| Formula | Symmetry | System | Functional | Cell parameter a [Å] | Lattice parameter b [Å] | Unit cell dimension c [Å] | Mean distance between the dopant and its 2 nearest neighbours [Å] | ΔV_atom/V_atom [%] |
|---|---|---|---|---|---|---|---|---|
| Cu4In3AlO8 | P2/m | Zn substituting for Cu (site 2 of 2), 25% Zn | r2SCAN | 5.606 | 3.183 | 11.80 | 1.937 | 1.854 |